With evGW0@r²SCAN, we obtain for monoclinic Hg2Sn4S3Te3 in Pm a computed band-gap energy of 0.82 eV. With PBEsol, we obtain for the (10-11) facet of rhombohedral Mo4W8V in R-3m (7.6 Å film) a computed band-gap energy of 0.00 eV.